Relaxed structures from a DFT study of interstitial H at the As core of the Frank partial of vacancy type in GaAs (F-43m)

They can include metastable forms and reference structures, such as a clean host or a free molecule. Learned potentials proposed many of the starting structures, and made any amorphous part.

The defect in the dipole's cell (As308Ga308H, net moment 1 μB), relaxed in r2SCAN:
617
Lattice="21.3215 -21.2769 -1.8854 20.0624 21.2769 1.9412 0 0 16.0337" pbc="T T T"
Ga 26.291 -11.04 0.03
As 26.294 -8.582 0.033
Ga 28.539 -7.611 0.009
As 33.07 -7.445 0.034
Ga 7.865 -6.645 0.043
As 28.513 -5.203 0.023
Ga 24.011 -4.544 0.041
As 7.91 -4.177 0.034
Ga 30.556 -3.878 0.035
Ga 10.275 -3.63 -0.034
Ga 3.354 -2.962 0.029
As 24.101 -2.11 0.039
Ga 29.543 -1.696 0.037
Ga 26.365 -1.225 0.022
As 3.495 -0.476 0.04
As 37.709 -0.353 0.048
As 19.107 -18.343 0.089
Ga 21.494 -17.581 0.091
As 21.584 -15.118 0.072
Ga 23.941 -14.34 0.061
Ga 16.947 -14.103 0.076
As 23.972 -11.876 0.05
As 17.003 -11.638 0.07
Ga 19.349 -10.95 0.065
Ga 12.431 -10.409 0.077
As 19.381 -8.5 0.062
As 12.447 -7.955 0.088
Ga 21.703 -7.756 0.053
Ga 14.815 -7.397 0.059
Ga 35.275 -6.254 0.053
As 21.71 -5.31 0.053
As 14.848 -4.965 0.061
Ga 17.192 -4.332 0.067
As 35.281 -3.73 0.05
Ga 37.639 -2.849 0.055
As 17.245 -1.912 0.088
Ga 19.56 -1.175 0.068
Ga 12.681 -0.633 0.116
Ga 14.945 2.096 0.237
As 12.584 1.698 0.926
Ga 9.481 7.572 1.8
As 7.369 6.18 1.939
As 14.091 7.67 1.929
As 9.538 10.031 1.877
Ga 11.685 11.346 1.916
Ga 27.463 -14.291 2.035
As 27.479 -11.788 2.039
Ga 29.687 -10.616 2.014
As 29.764 -8.154 2.031
Ga 25.154 -7.767 2.041
Ga 31.892 -6.774 2.041
As 25.153 -5.316 2.042
Ga 27.412 -4.385 2.027
As 31.89 -4.266 2.04
As 4.498 -3.846 2.032
Ga 6.884 -3.185 2.045
Ga 34.056 -2.928 2.048
As 27.727 -1.953 2.03
Ga 22.995 -1.25 2.048
As 7.152 -0.681 2.038
As 34.067 -0.302 2.04
Ga 4.807 0.307 2.025
Ga 38.951 0.455 2.05
Ga 31.875 0.995 2.03
As 22.988 1.178 2.044
Ga 25.297 1.952 2.032
As 4.971 2.81 2.007
As 32.158 3.476 2.021
Ga 7.375 3.603 2.011
Ga 34.542 4.031 2.023
As 25.302 4.358 2.023
As 18.533 4.526 2.04
Ga 27.647 4.925 2.02
Ga 20.825 5.305 2.023
As 34.653 6.517 2.012
As 27.726 7.357 2.005
As 20.847 7.743 1.994
Ga 30.104 7.859 2.007
Ga 23.162 8.479 1.997
Ga 16.338 8.593 1.967
As 30.126 10.314 1.999
As 23.188 10.921 1.983
As 16.309 11.033 1.95
Ga 25.529 11.6 1.989
Ga 18.615 11.869 1.965
As 25.562 14.046 1.978
As 18.638 14.324 1.955
Ga 20.978 15.103 1.966
As 21.045 17.562 1.958
As 22.679 -18.409 2.099
Ga 17.939 -17.491 2.093
As 25.121 -15.151 2.066
As 18.064 -15.012 2.08
Ga 20.425 -14.278 2.078
As 20.481 -11.815 2.068
As 13.549 -11.339 2.07
Ga 22.818 -11.046 2.057
Ga 15.901 -10.719 2.074
As 22.844 -8.588 2.054
As 15.924 -8.269 2.075
As 8.959 -7.576 2.053
Ga 18.271 -7.625 2.067
Ga 11.308 -6.974 2.062
As 18.296 -5.188 2.071
As 11.323 -4.492 2.067
Ga 20.61 -4.456 2.06
Ga 13.731 -4.135 2.07
As 20.688 -2.018 2.062
As 13.713 -1.739 2.081
Ga 16.086 -1.086 2.082
As 16.262 1.309 2.097
Ga 18.529 2.097 2.06
Ga 13.99 5.28 2.135
As 11.578 4.778 2.588
As 12.741 1.505 3.391
As 10.845 6.912 3.696
Ga 12.897 8.297 3.916
As 12.893 10.727 3.927
As 15.15 14.256 3.944
As 17.503 17.6 3.948
As 19.967 20.875 3.946
Ga 26.279 -11.041 4.045
As 26.286 -8.58 4.047
As 12.45 -7.942 4.044
Ga 28.517 -7.581 4.029
As 33.075 -7.456 4.044
As 28.5 -5.183 4.039
Ga 24.014 -4.546 4.05
Ga 30.554 -3.875 4.042
As 35.281 -3.731 4.05
Ga 3.351 -2.965 4.028
Ga 29.541 -1.694 4.017
Ga 26.368 -1.231 4.046
As 3.492 -0.48 4
Ga 1.157 0.394 3.995
As 30.535 0.501 4.039
Ga 35.36 0.518 4.036
As 26.397 1.149 4.046
Ga 21.861 2.018 4.049
Ga 15.051 2.122 4.024
As 8.546 2.605 4.043
As 35.618 3.048 4.031
Ga 3.749 3.648 3.992
As 28.737 4.116 4.043
As 21.913 4.452 4.034
Ga 31.125 4.477 4.038
Ga 24.221 5.191 4.041
Ga 17.438 5.353 4.047
As 31.212 6.934 4.017
Ga 33.576 7.478 4.019
As 24.273 7.62 4.001
As 17.441 7.784 3.989
Ga 26.613 8.272 3.988
Ga 19.737 8.588 3.999
As 26.643 10.705 3.987
As 19.749 11.035 3.976
Ga 29.017 11.243 3.999
Ga 15.133 11.78 3.954
Ga 22.076 11.794 3.984
As 22.118 14.249 3.973
Ga 24.471 14.961 3.983
Ga 17.468 15.132 3.957
Ga 19.871 18.399 3.956
As 19.107 -18.344 4.101
Ga 21.495 -17.584 4.104
As 21.583 -15.12 4.084
Ga 23.94 -14.344 4.074
Ga 16.946 -14.108 4.082
As 23.965 -11.878 4.063
As 17.003 -11.643 4.075
Ga 19.349 -10.952 4.073
Ga 12.438 -10.396 4.059
As 19.382 -8.501 4.07
Ga 21.705 -7.757 4.06
Ga 14.815 -7.377 4.086
Ga 7.863 -6.649 4.06
Ga 35.276 -6.256 4.058
As 21.713 -5.312 4.062
As 14.84 -4.94 4.097
Ga 17.189 -4.329 4.077
As 7.902 -4.181 4.065
Ga 37.638 -2.848 4.062
As 24.103 -2.112 4.054
As 17.247 -1.909 4.068
Ga 19.56 -1.168 4.056
Ga 12.696 -0.803 4.122
As 37.709 -0.352 4.053
Ga 8.237 0.099 4.146
As 19.561 1.263 4.091
As 15.175 4.513 4.086
Ga 10.268 -3.654 4.171
Ga 11.012 3.097 4.263
As 10.344 -1.234 4.809
Ga 28.612 1.826 4.8
Ga 9.544 7.359 5.804
As 9.595 9.9 5.84
As 7.347 6.149 5.904
As 13.997 7.532 5.942
Ga 11.685 11.327 5.928
Ga 27.493 -14.31 6.049
As 27.49 -11.803 6.038
Ga 29.715 -10.658 5.966
As 29.775 -8.181 6.01
Ga 31.891 -6.772 6.04
Ga 27.411 -4.378 6.048
As 31.889 -4.26 6.047
As 4.467 -3.856 6.04
As 27.745 -1.949 6.047
As 34.127 -0.333 6.049
Ga 4.662 0.332 6.026
Ga 31.934 0.873 6.039
Ga 25.222 1.912 6.04
As 4.948 2.816 5.996
As 32.154 3.412 6.03
Ga 7.367 3.601 6.015
Ga 34.527 4.021 6.034
As 25.342 4.341 6.027
Ga 27.672 5.06 6.024
Ga 20.813 5.293 6.042
As 34.65 6.509 6.026
As 27.712 7.456 6.012
As 20.86 7.735 5.999
Ga 30.108 7.88 6.015
Ga 16.252 8.522 5.984
Ga 23.171 8.48 6.004
As 30.134 10.332 6.007
As 23.19 10.92 5.99
As 16.284 10.984 5.963
Ga 25.534 11.581 5.997
Ga 18.593 11.846 5.976
As 25.564 14.033 5.99
As 18.627 14.308 5.964
Ga 20.969 15.095 5.973
As 21.04 17.557 5.962
As 22.69 -18.408 6.113
Ga 17.936 -17.489 6.101
As 25.137 -15.151 6.077
As 18.062 -15.01 6.09
Ga 20.422 -14.277 6.086
As 20.48 -11.813 6.078
As 13.539 -11.319 6.077
Ga 22.815 -11.044 6.068
Ga 15.9 -10.733 6.079
As 22.843 -8.585 6.065
As 15.926 -8.289 6.078
Ga 25.152 -7.762 6.053
As 8.975 -7.582 6.063
Ga 18.269 -7.629 6.076
Ga 11.359 -7.098 6.075
As 25.153 -5.311 6.055
As 18.291 -5.194 6.078
As 11.409 -4.67 6.082
Ga 20.605 -4.461 6.066
Ga 13.741 -4.011 6.099
Ga 6.833 -3.178 6.059
Ga 34.071 -2.945 6.055
As 20.66 -2.026 6.068
As 13.85 -1.562 6.136
Ga 22.972 -1.26 6.056
Ga 16.201 -1.035 6.086
As 6.916 -0.651 6.078
Ga 38.958 0.452 6.059
As 22.942 1.167 6.051
As 16.054 1.369 6.132
Ga 18.388 2.111 6.078
As 18.513 4.536 6.068
Ga 13.896 5.084 6.071
As 12.113 3.432 6.386
As 10.372 -1.19 7.339
Ga 28.613 1.828 7.273
As 10.702 6.888 7.846
Ga 12.826 8.221 7.932
As 12.878 10.678 7.935
Ga 26.291 -11.041 8.048
Ga 28.54 -7.612 8.029
As 33.07 -7.445 8.049
As 28.513 -5.204 8.042
As 7.913 -4.175 8.048
Ga 10.276 -3.621 7.981
Ga 3.353 -2.96 8.046
Ga 26.364 -1.225 8.039
Ga 8.312 0.203 7.962
Ga 1.159 0.396 8.034
As 30.534 0.501 8.038
As 26.397 1.155 8.035
As 8.584 2.819 8.031
As 35.618 3.046 8.038
Ga 3.767 3.649 8.002
As 28.735 4.122 8.012
As 21.927 4.449 8.039
Ga 31.125 4.479 8.018
Ga 24.23 5.19 8.015
As 31.212 6.936 8.018
Ga 33.572 7.492 8.024
As 24.272 7.62 8.013
As 17.45 7.784 7.983
Ga 26.612 8.27 8.033
Ga 19.745 8.586 7.992
As 26.641 10.702 8.012
As 19.751 11.032 7.981
Ga 29.013 11.241 8.011
Ga 15.112 11.768 7.956
Ga 22.076 11.791 7.99
As 22.111 14.244 7.98
As 15.144 14.252 7.952
Ga 24.461 14.953 7.987
Ga 17.464 15.132 7.964
As 17.505 17.602 7.955
Ga 19.877 18.402 7.965
As 19.991 20.879 7.956
As 19.106 -18.343 8.107
Ga 21.493 -17.58 8.11
As 21.584 -15.118 8.09
Ga 23.942 -14.34 8.079
Ga 16.948 -14.103 8.094
As 23.972 -11.876 8.068
As 17.003 -11.638 8.088
Ga 19.349 -10.95 8.082
Ga 12.432 -10.408 8.093
As 26.294 -8.583 8.051
As 19.381 -8.499 8.08
As 12.448 -7.954 8.104
Ga 21.703 -7.755 8.07
Ga 14.814 -7.392 8.075
Ga 7.867 -6.644 8.059
Ga 35.274 -6.255 8.068
As 21.709 -5.309 8.071
As 14.846 -4.959 8.075
Ga 24.01 -4.544 8.059
Ga 17.191 -4.328 8.084
Ga 30.556 -3.878 8.054
As 35.28 -3.73 8.066
Ga 37.639 -2.849 8.072
As 24.1 -2.11 8.057
As 17.242 -1.908 8.106
Ga 29.543 -1.696 8.053
Ga 19.557 -1.173 8.085
Ga 12.69 -0.597 8.105
As 3.495 -0.475 8.057
As 37.709 -0.353 8.065
Ga 35.36 0.516 8.061
As 19.564 1.258 8.053
Ga 21.863 2.016 8.056
Ga 10.684 4.386 8.11
As 15.118 4.523 8.108
Ga 17.393 5.355 8.075
Ga 14.952 2.121 8.23
As 12.594 1.744 8.872
Ga 9.478 7.569 9.819
As 14.092 7.663 9.935
As 9.538 10.029 9.895
Ga 11.685 11.345 9.928
Ga 29.692 -10.623 10.035
Ga 27.411 -4.384 10.045
As 4.501 -3.842 10.049
As 27.726 -1.953 10.048
As 7.162 -0.67 10.042
Ga 4.809 0.31 10.038
Ga 31.875 0.994 10.047
Ga 25.295 1.952 10.05
As 4.967 2.812 10.021
As 32.157 3.476 10.038
Ga 7.368 3.61 10.014
Ga 34.542 4.031 10.04
As 25.301 4.359 10.04
Ga 27.647 4.925 10.037
Ga 20.833 5.305 10.04
As 7.364 6.183 9.955
As 34.653 6.517 10.029
As 27.726 7.357 10.022
As 20.849 7.743 10.009
Ga 30.105 7.859 10.024
Ga 23.163 8.48 10.013
Ga 16.338 8.592 9.978
As 30.127 10.314 10.016
As 23.19 10.923 9.999
As 16.309 11.032 9.965
Ga 25.53 11.602 10.005
Ga 18.615 11.869 9.981
As 25.564 14.049 9.994
As 18.638 14.324 9.971
Ga 20.979 15.104 9.983
As 21.045 17.563 9.974
As 22.682 -18.409 10.117
Ga 17.939 -17.491 10.11
As 25.123 -15.151 10.085
As 18.064 -15.012 10.098
Ga 20.425 -14.279 10.095
Ga 27.464 -14.292 10.053
As 20.481 -11.815 10.085
As 27.48 -11.789 10.058
As 13.549 -11.339 10.087
Ga 22.818 -11.046 10.074
Ga 15.9 -10.718 10.09
As 22.843 -8.588 10.071
As 15.923 -8.266 10.091
As 29.766 -8.16 10.051
Ga 25.153 -7.767 10.058
As 8.96 -7.576 10.069
Ga 18.27 -7.623 10.084
Ga 11.309 -6.972 10.078
Ga 31.893 -6.777 10.058
As 25.153 -5.316 10.06
As 18.294 -5.185 10.088
As 11.324 -4.49 10.08
Ga 20.608 -4.454 10.077
As 31.891 -4.269 10.057
Ga 13.731 -4.12 10.082
Ga 6.889 -3.179 10.055
Ga 34.056 -2.93 10.064
As 20.686 -2.017 10.079
As 13.701 -1.723 10.087
Ga 22.993 -1.249 10.065
Ga 16.078 -1.078 10.099
As 34.067 -0.303 10.057
Ga 38.95 0.455 10.067
As 22.986 1.178 10.062
As 16.252 1.317 10.108
Ga 18.522 2.095 10.079
As 18.545 4.525 10.053
Ga 13.993 5.269 10.124
As 11.568 4.764 10.488
As 12.759 1.473 11.402
As 10.852 6.874 11.7
Ga 12.888 8.29 11.91
As 12.891 10.723 11.939
Ga 28.517 -7.582 12.045
Ga 3.353 -2.963 12.045
Ga 29.541 -1.695 12.036
As 3.495 -0.479 12.016
Ga 1.159 0.395 12.011
Ga 15.049 2.115 12.049
As 8.534 2.599 12.047
As 35.618 3.048 12.048
Ga 3.753 3.648 12.011
As 31.212 6.934 12.034
Ga 33.576 7.479 12.036
As 24.272 7.62 12.019
As 17.442 7.787 12.002
Ga 26.613 8.273 12.005
Ga 19.74 8.59 12.013
As 26.643 10.706 12.003
As 19.751 11.037 11.992
Ga 29.018 11.243 12.015
Ga 15.132 11.78 11.966
Ga 22.078 11.796 12
As 15.149 14.256 11.96
As 22.121 14.251 11.99
Ga 24.474 14.963 12
Ga 17.468 15.132 11.972
As 17.503 17.601 11.965
Ga 19.871 18.399 11.973
As 19.967 20.875 11.964
As 19.109 -18.344 12.118
Ga 21.496 -17.585 12.122
As 21.584 -15.121 12.102
Ga 23.941 -14.344 12.092
Ga 16.945 -14.108 12.099
As 23.965 -11.879 12.08
As 17.003 -11.642 12.091
Ga 19.349 -10.951 12.089
Ga 26.279 -11.041 12.062
Ga 12.438 -10.396 12.076
As 26.286 -8.581 12.064
As 19.381 -8.501 12.086
As 12.449 -7.942 12.06
Ga 21.705 -7.757 12.077
As 33.077 -7.459 12.06
Ga 14.813 -7.373 12.101
Ga 7.862 -6.651 12.075
Ga 35.277 -6.256 12.074
As 21.712 -5.311 12.078
As 28.5 -5.183 12.055
As 14.836 -4.935 12.111
Ga 24.013 -4.546 12.066
Ga 17.187 -4.327 12.094
As 7.901 -4.183 12.077
Ga 30.555 -3.876 12.058
As 35.281 -3.731 12.066
Ga 37.639 -2.848 12.079
As 24.102 -2.112 12.07
As 17.242 -1.906 12.084
Ga 19.556 -1.167 12.074
Ga 26.367 -1.231 12.062
As 37.709 -0.352 12.07
As 30.535 0.5 12.056
Ga 35.36 0.518 12.053
As 26.397 1.15 12.063
As 19.556 1.264 12.11
Ga 21.858 2.018 12.068
Ga 10.998 3.051 12.102
As 28.737 4.116 12.06
As 15.187 4.51 12.078
As 21.914 4.452 12.054
Ga 31.125 4.477 12.055
Ga 24.222 5.191 12.06
Ga 17.45 5.355 12.054
Ga 10.268 -3.662 12.185
Ga 12.692 -0.815 12.152
Ga 8.239 0.089 12.159
As 10.342 -1.244 12.829
Ga 28.613 1.826 12.816
Ga 9.56 7.338 13.832
As 7.352 6.149 13.923
As 9.605 9.884 13.858
Ga 11.688 11.323 13.943
Ga 29.717 -10.662 13.979
As 29.776 -8.184 14.024
Ga 4.664 0.329 14.043
As 4.961 2.814 14.013
As 32.154 3.412 14.047
Ga 7.381 3.607 14.039
As 25.342 4.341 14.045
Ga 27.673 5.06 14.042
As 34.65 6.509 14.042
As 27.712 7.456 14.029
As 14.01 7.608 13.96
As 20.857 7.735 14.016
Ga 30.108 7.88 14.032
Ga 23.17 8.48 14.021
Ga 16.278 8.551 14
As 30.134 10.332 14.024
As 23.189 10.92 14.006
As 16.292 11.004 13.98
Ga 25.534 11.58 14.013
Ga 18.601 11.855 13.993
As 25.563 14.032 14.007
As 18.631 14.314 13.981
Ga 20.973 15.098 13.989
As 21.042 17.559 13.979
As 22.694 -18.408 14.129
Ga 17.936 -17.489 14.118
As 25.139 -15.152 14.094
As 18.061 -15.01 14.106
Ga 20.422 -14.277 14.102
Ga 27.496 -14.313 14.069
As 20.479 -11.813 14.094
As 27.492 -11.805 14.055
As 13.538 -11.319 14.094
Ga 22.815 -11.044 14.084
Ga 15.899 -10.732 14.095
As 22.842 -8.585 14.081
As 15.925 -8.288 14.092
Ga 25.151 -7.762 14.069
As 8.973 -7.582 14.079
Ga 18.269 -7.63 14.092
Ga 11.358 -7.101 14.092
Ga 31.892 -6.775 14.056
As 25.153 -5.311 14.071
As 18.291 -5.194 14.094
As 11.408 -4.674 14.098
Ga 20.604 -4.462 14.083
Ga 27.411 -4.377 14.063
As 31.89 -4.262 14.063
Ga 13.741 -4.019 14.119
As 4.465 -3.86 14.057
Ga 6.832 -3.185 14.072
Ga 34.071 -2.946 14.071
As 20.659 -2.027 14.084
As 27.746 -1.949 14.062
Ga 22.972 -1.26 14.072
Ga 16.197 -1.039 14.105
As 6.913 -0.661 14.089
As 34.127 -0.333 14.065
Ga 38.959 0.453 14.076
Ga 31.935 0.873 14.056
As 22.943 1.167 14.067
Ga 25.223 1.912 14.056
Ga 18.386 2.111 14.099
Ga 34.527 4.021 14.051
As 18.506 4.537 14.086
Ga 14.026 5.2 14.073
Ga 20.81 5.294 14.06
As 13.847 -1.571 14.166
As 16.048 1.366 14.16
As 11.952 3.857 14.225
H 12.688 2.557 14.489
Ga 28.613 1.828 15.29
As 10.365 -1.2 15.361
As 10.722 6.857 15.881
Ga 8.297 0.178 15.988
Ga 3.774 3.647 16.019
As 28.736 4.122 16.029
Ga 31.125 4.479 16.035
Ga 24.228 5.19 16.032
As 31.212 6.936 16.035
Ga 33.572 7.493 16.04
As 24.27 7.619 16.03
As 17.445 7.78 16.003
Ga 12.819 8.23 15.967
Ga 19.742 8.581 16.011
As 12.879 10.686 15.955
As 26.639 10.702 16.029
As 19.749 11.029 15.999
Ga 29.012 11.241 16.028
Ga 15.114 11.773 15.977
Ga 22.074 11.788 16.008
As 22.11 14.242 15.997
As 15.145 14.256 15.97
Ga 24.459 14.95 16.004
Ga 17.466 15.134 15.981
As 17.506 17.604 15.972
Ga 19.878 18.403 15.982
As 19.992 20.88 15.973
Ga 1.16 0.396 16.05
As 30.534 0.501 16.055
Ga 35.36 0.516 16.078
As 26.398 1.155 16.051
As 19.567 1.257 16.069
Ga 21.865 2.015 16.072
As 8.584 2.793 16.058
As 35.618 3.046 16.055
As 21.923 4.449 16.057
As 15.092 4.506 16.14
Ga 17.379 5.348 16.092
Ga 26.611 8.27 16.05
Ga 10.647 4.341 16.298
